compound; functional; remark; electronic dielectric constant; static dielectric constant
a-Si16B36N27H21 (at.%, mass density 2.786 g cm⁻³); r2SCAN+rVV10; "a learned potential made the glass; the glass is under strong stress"; 7.75; 13.2
amorphous 46.6SiO2·22.7Al2O3·30.7CaO; r2SCAN+rVV10; a learned potential made the glass; 2.57; 7.53
amorphous 71.8SiO2·16B2O3·6.4P2O5·5.8Li2O; r2SCAN+rVV10; "a learned potential made the glass; the cells have voids"; 2.18; 4.30
amorphous Hf60La40 oxynitride with 17% N; r2SCAN+rVV10; a learned potential made the glass; 4.83; 25.0
amorphous 55.6ZrO2·33.3TiO2·11.1Bi2O3; r2SCAN+rVV10; a learned potential made the glass; 5.11; 26.2
a-As39Te13Se48; r2SCAN+rVV10; a learned potential made the glass; 9.87; 14.6
a-Ge44Te21Se35; r2SCAN+rVV10; a learned potential made the glass; 12.8; 23.8
amorphous 80Ta2O5·20Bi2O3; r2SCAN+rVV10; a learned potential made the glass; 4.46; 24.5